Calculations on a neutral phosphorus antisite on the arsenic site (site 3 of 5) in Ga7PAs5Sb in Cm, #8 (pure-element reservoirs, 42-atom supercell) with DFT-LDA (remark: doubtful: it includes the strain energy of another functional's geometry) yield a formation energy of -0.03 eV. Calculations on a film, in (010) orientation, of Ga3Sn (thickness t ≈ 8 Å (ordered-cell indices), Zn substitution at the outermost Sn sites) with GGA-PBE yield an electron work function of 4.18 eV. Calculations on NbNO(100) in I4_1md, #109 (3.9 Å thick) with HSE06@PBE yield a valence band maximum below the vacuum level of 7.52 eV. Calculations on Bi substituting for Ge in IrPdGe in P4/nmm (1 in 8) with r²SCAN yield a lattice constant a of 3.921 angstrom, a unit-cell edge length c of 6.339 angstrom, a mean distance between the dopant and its 5 nearest neighbours of 2.675 angstrom and a relative change in mean atomic volume of 2.916 %. With DFT-LDA, we obtain for tantalum substituting for zirconium in m-ZrO2 (doped with 25% tantalum) (remark: doubtful) a net μ_spin per cell of 0.001 Bohr magnetons and a maximum local spin moment of 0.000 Bohr magnetons. With HSE06@PBE, we obtain for a sheet of InAl2GaSe6 in Cm (1 layer) (remark: doubtful) a CBM depth below vacuum of 5.12 eV. With DFT-LDA, we obtain for HfZrTiN3 in P3m1, #156 a lattice constant a of 3.117 angstrom and a unit-cell edge length c of 15.17 angstrom. With PET-MAD-S 1.6 (machine-learned potential), we obtain for PbCdSSe in P3m1, #156 a VRH shear modulus G of 21.90 GPa, an E_VRH of 58.56 GPa, a C11 of 89.48 GPa, a C12 of 41.34 GPa, a C13 of 40.29 GPa and a C33 of 120.7 GPa. With PW91, we obtain for gold substituting for nickel (site 2 of 5) in Fe3CoNi8 in Pmmm, #47 (doped with 12.5% gold) an average DOS within approximately ±0.4 eV of the Fermi level of 0.913 states/eV per atom, a spin polarization near the Fermi level of -60.44 %, a net μ_spin per cell of 14.75 Bohr magnetons and a maximum local spin moment of 2.932 Bohr magnetons. With GGA-PBE, we obtain for the neutral oxygen self-interstitial in InAu7O4 in C2/m, #12 (36-atom simulation cell) a maximum change in position of a host atom of 2.082 angstrom. With GGA-PBEsol, we obtain for a neutral In-on-Ga antisite in InGaN2 in P3m1 (36-atom cell, from the pure elements) a formation energy of 0.90 eV. With GGA-PBE, we obtain for L10 NiZn(110) (7.7 Å thick) a surface energy of 1.61 J m-2. With optB86b-vdW, we obtain for a (010) film of NaO2 (about 8 Å thick, with S for the outermost O) an electron work function of 4.94 eV. With GGA-PBEsol, we obtain for Al5GaN6(10-10) in P31m, #157 (14.1 Å thick) a valence band maximum below the vacuum level of 5.90 eV. Calculations on ordered Sn0.1875Ge0.5625Si0.25 in P3m1, #156 with r²SCAN yield a calculated HOMO-LUMO energy gap ΔEHL of 0.018 eV. Calculations on aluminum substituting for silicon (next to 1 Pd, 3 Pt and 5 Ti) in Ti2PtPdSi2 in Pmn2_1, #31 (1-in-8 replacement) with GGA-PBE yield a substitutional energy of 0.70 eV. Calculations on a film, in (001) orientation, of GeO2 (thickness ≈ 11 Å) with GGA-PBEsol yield a calculated band gap of 2.10 eV. Calculations on Ti in Fm-3m with PET-OMat-S (machine-learned potential) yield a bulk modulus K of 86 GPa. As measured, Ti (α, P63/mmc) has a bulk modulus of 108.4 GPa. With GGA-PBEsol, we obtain for Hf2TaC3 in I4/mmm, #139 an average DOS within approximately ±0.2 eV of the Fermi level of 0.223 states/eV per atom. Calculations on YScN2(110) in P4/mmm, #123 (7.1 Å thick) with GGA-PBE yield a surface energy of 0.96 J m-2. With rev-vdW-DF2, we obtain for PtSeTe in P-3m1, #164 a calculated band gap of 0.00 eV. With WC, we obtain for Li3Ga2AlSO5 in P1 a directionally averaged hole effective mass (harmonic mean) of 1.039 m0 and a formation energy referenced to the C2/m phases of Li3Ga2AlO6 and Li3Ga2AlS6 of 99.01 meV/atom. Calculations on ordered Hf0.5Zr0.5Se2 in P2/c, #13 with rev-vdW-DF2 (remark: doubtful: the gap is so narrow that the bands may be inverted) yield an electron band mass of 0.42 m0. Calculations on TlTaS3(010) in Pnma, #62 (5.2 Å thick) with r²SCAN yield a surface energy of 0.40 J m-2.